Compound  Space group  Case  Theory  Remark  Formation energy [eV per atom]  observed
zirconium tungsten silicide (Zr$_{2}$WSi$_{2}$)  #127  -  rev-vdW-DF2  -  -0.75  -
intermetallic Y$_{3}$Ir$_{3}$Sn  #63  -  r²SCAN  -  -0.87  -
GaIn$_{3}$As$_{3}$Sb  #123  -  GGA-PBEsol  -  0.02  -
cobalt germanide (Co$_{8}$Ge)  #139  -  DFT-LDA  doubtful: it includes the strain energy of another functional's geometry  -0.06  -
wurtzite ZnS  P63mc  started as wurtzite  HSE  -  -0.94  ZnS (phase not stated): formation enthalpy -206 kJ/mol (298 K)
intermetallic Cu$_{8}$Co  #139  -  GGA-PBEsol  -  0.10  -
K2ZnCl2Br2  I4/mmm  -  r²SCAN  -  -1.76  -
plutonium germanide (PuGe$_{3}$)  #221  -  r²SCAN  not the ground state  -0.42  -
MgSnCl6  P312  -  PET-MAD-S 1.6 (machine-learned potential)  -  -1.45  -
iron nickel sulfide (FeNi$_{3}$S$_{4}$)  #215  -  DFT-LDA  doubtful: it includes the strain energy of another functional's geometry  -0.59  -
Ti3MoCo2Cu2  P4mm  -  OFR2  doubtful: it includes the strain energy of another functional's geometry  -0.12  -
copper zinc lead selenide (Cu$_{2}$ZnPbSe$_{4}$)  #121  -  SCAN+rVV10  doubtful: it includes the strain energy of another functional's geometry  -0.34  -
AgAl$_{5}$SeS$_{7}$  #160  -  GGA-PBEsol  -  -0.98  -
Al3Ni4  I4/mmm  -  r2SCAN+rVV10  -  -0.39  -
Ti2RuNi2Ga5  P4/mmm  -  PET-OMat-S (machine-learned potential)  -  -0.39  -
V2Nb2CN  P3m1  -  WC  doubtful: it includes the strain energy of another functional's geometry  -0.72  -
intermetallic RuCoNiAl$_{3}$  #164  ordered, space group P$\bar{3}$m1, 100% unlike pairs  DFT-LDA  doubtful: it includes the strain energy of another functional's geometry  -0.66  -
intermetallic Ni$_{2}$Pd$_{2}$Au$_{3}$In$_{2}$  #2  ordered, space group P$\bar{1}$, 57% unlike pairs  vdW-DF  doubtful: it includes the strain energy of another functional's geometry  -0.06  -
intermetallic PtAuPb$_{2}$  #164  -  PET-OMAD-S (machine-learned potential)  -  -0.11  -
intermetallic Pt$_{2}$Ag$_{3}$  #139  -  HSE  -  -0.01  -
niobium tungsten boride (NbW$_{2}$B$_{6}$)  #166  -  r²SCAN  -  -0.30  -
tin molybdenum sulfide (SnMoS$_{4}$)  #10  -  DFT-LDA  -  -0.56  -
SnGe$_{2}$C$_{2}$  #44  -  GGA-PBEsol  -  1.07  -
Be2SnGeAs4  I-4  -  MACE-MPA-0 (machine-learned potential)  -  -0.17  -
NaZr3O6  Cm  -  N12  doubtful: it includes the strain energy of another functional's geometry  -2.96  -
hafnium zirconium oxide (Hf$_{2}$ZrO)  #9  -  DFT-LDA  -  -1.63  -
V2Ti3Si4  P21/c  -  MS-PBEl  doubtful: it includes the strain energy of another functional's geometry  -0.53  -
Fe5CoNi  R3m  -  r²SCAN  doubtful: it includes the strain energy of another functional's geometry  0.23  -
barium aluminum bromide (BaAlBr$_{6}$)  #225  -  MACE-MPA-0 (machine-learned potential)  -  -1.37  -
Li$_{2}$SiSe$_{3}$  #36  -  GGA-PBEsol  -  -0.85  -
Rh4Co5Ni  P-6m2  -  BEEF-vdW  doubtful: it includes the strain energy of another functional's geometry  0.09  -
intermetallic Ta$_{2}$MnPt$_{9}$  #123  -  HSE  -  -0.82  -